{"formula": "gaseous SO2Cl2", "case": "name: sulfuryl chloride", "xc": "binary-encounter-Bethe (BEB) theory on Hartree-Fock orbitals with an ωB97M-V threshold", "remark": "not checked against measurements", "electron-impact total ionization cross section (TICS) at 15 eV [Å²]": 0.376}